{"formula": "wurtzite aluminium nitride", "sg": "#186", "case": "W_Al, charge +2, spin 1/2, about Cs symmetry, nucleus: Al with 4 N at 1.87 to 1.96 Å, 3.23 Å from the atom with the most spin", "xc": "DFT-HSE06", "remark": "the isotropic part lacks core polarization", "isotropic ²⁷Al HFCC [MHz]": 25.6, "axial part b of the aluminum-27 hyperfine interaction (A∥ = A_iso + 2b) [MHz]": 2.87}
{"formula": "α-aluminum(III) oxide", "case": "V_O-Hf_Al pair, charge 0, spin 1/2, about C1 symmetry, nucleus: Al with 5 O at 1.81 to 2.02 Å, 2.69 Å from the atom with the most spin", "xc": "PBEsol on HSE06 geometries", "remark": "the isotropic part lacks core polarization", "isotropic ²⁷Al HFCC [MHz]": 204, "axial part b of the aluminum-27 hyperfine interaction (A∥ = A_iso + 2b) [MHz]": 14.4}